Task: estimate the HSE06 hybrid DFT result for an As dangling bond (backed by one Al, one Ga and one In) with S in place of the As near the interface of Al2O3 on As-terminated In0.5Ga0.5As(001) (site in In₀.₅Ga₀.₅As, distance to interface 2 = 0.8 Å, lower (001) face with As termination, next to Al₂O₃) (remark: one site in one model; the defect moves or rebonds away from this site; not checked against measurements).
Answer: passivation reaction energy (negative if exothermic) exchanging atoms with orthorhombic S8 and grey As (Fermi level at mid-gap of In0.5Ga0.5As) -0.95 eV